When Fe<sub>4</sub>Rh<sub>3</sub>Pd in Im-3m is calculated with DFT-r2SCAN, the site magnetic moment (max.) is 3.38 μB, the J<sub>s</sub> is 1.77 T, the absolute value of the spin polarization at E<sub>F</sub> is 82 % and the ferromagnetic stabilization energy relative to the lowest competing magnetic order is 36 meV per magnetic atom.
When Sr<sub>3</sub>Y<sub>2</sub>Sb<sub>4</sub> in P-3m1 is calculated with DFT-r2SCAN, the site magnetic moment (max.) is 0.03 μB, the J<sub>s</sub> is 0.02 T and the absolute value of the spin polarization at E<sub>F</sub> is 34 %.
When Ta3V in Immm is calculated with DFT-r2SCAN, the site magnetic moment (max.) is 1.32 μB, the J<sub>s</sub> is 0.00 T, the absolute value of the spin polarization at E<sub>F</sub> is 0.00 % and the ferromagnetic stabilization energy relative to the lowest competing magnetic order is -25 meV per magnetic atom.
We ran r²SCAN+rVV10 on MnSn(OH)<sub>6</sub> in R-3 and found that its site magnetic moment (max.) is 4.25 μB, its J<sub>s</sub> is 0.00 T and its ferromagnetic stabilization energy relative to the lowest competing magnetic order is -3 meV per magnetic atom.
When MgMn<sub>2</sub>Rh<sub>2</sub>P<sub>4</sub> in P2<sub>1</sub>/m is calculated with r²SCAN+rVV10, the site magnetic moment (max.) is 3.79 μB, the J<sub>s</sub> is 0.27 T, the absolute value of the spin polarization at E<sub>F</sub> is 17 % and the ferromagnetic stabilization energy relative to the lowest competing magnetic order is -42 meV per magnetic atom.
We ran DFT-r2SCAN on Ba<sub>2</sub>RuO<sub>6</sub> in P2<sub>1</sub>/c and found that its site magnetic moment (max.) is 1.19 μB, its J<sub>s</sub> is 0.26 T, its absolute value of the spin polarization at E<sub>F</sub> is 54 % and its ferromagnetic stabilization energy relative to the lowest competing magnetic order is 16 meV per magnetic atom.
We ran r²SCAN+rVV10 on CuHfTaTe5 in R3m (remark: the magnetic order is undecided) and found that its site magnetic moment (max.) is 0.45 μB, its J<sub>s</sub> is 0.00 T, its absolute value of the spin polarization at E<sub>F</sub> is 0.00 % and its ferromagnetic stabilization energy relative to the lowest competing magnetic order is -1 meV per magnetic atom.
We ran DFT-r2SCAN on SrMnO<sub>2</sub> in Pna2<sub>1</sub> and found that its site magnetic moment (max.) is 3.82 μB, its J<sub>s</sub> is 0.00 T and its ferromagnetic stabilization energy relative to the lowest competing magnetic order is -106 meV per magnetic atom.
When Cu2MnTiO6 in P1 is calculated with r²SCAN+U, the site magnetic moment (max.) is 2.60 μB and the J<sub>s</sub> is 0.59 T.
When Ca<sub>5</sub>VP<sub>4</sub> in C2/m is calculated with DFT-r2SCAN, the site magnetic moment (max.) is 1.33 μB, the J<sub>s</sub> is 0.00 T and the absolute value of the spin polarization at E<sub>F</sub> is 0.00 %.
When Y<sub>5</sub>B in P2<sub>1</sub>/c is calculated with DFT-r2SCAN (remark: the magnetic order is undecided), the site magnetic moment (max.) is 0.42 μB, the J<sub>s</sub> is 0.05 T, the absolute value of the spin polarization at E<sub>F</sub> is 2 % and the ferromagnetic stabilization energy relative to the lowest competing magnetic order is 0.0 meV per magnetic atom.
We ran DFT-r2SCAN on LuFeSi<sub>2</sub> in Cmcm and found that its site magnetic moment (max.) is 2.55 μB, its J<sub>s</sub> is 0.00 T, its absolute value of the spin polarization at E<sub>F</sub> is 0.00 % and its ferromagnetic stabilization energy relative to the lowest competing magnetic order is -10 meV per magnetic atom.